Calculated properties

At the DFT (LDA) level, WSiGeO6 [P2] shows a ⟨d_NN⟩ (W site, 4-fold coordination) of 1.856 Å.